* gaseous Ga(NH2NH)F2: ωB97X-D3(BJ) dipole moment 2.05 D
* the gas-phase dissociative electron attachment e⁻ + Ni(EtCp) → Ni⁻ + EtCp: B2GP-PLYP-D3(BJ)//ωB97X-D3(BJ) (remark: not checked against measurements) thermochemical threshold energy at 0 K 1.78 eV
* monoclinic P21/c HfO<sub>2</sub> doped with 18.8% Ti on the cation sites, stress-free, one quasi-random Hf26Ti6O64 cell: r2SCAN+rVV10 density 9.252 g/cm³, effective polar phonon frequency 335 cm-1
* SiO<sub>2</sub>/Si(110) interface, Si dangling bond (backed by three Si, a centre of the Pb family) near the interface, 0.9 Å into the Si from interface 2: HSE06 (remark: one site in one model; this method failed its lab check) transition level above valence band of Si (+1/0) 0.16 eV, transition level above valence band of Si (0/-1) 1.13 eV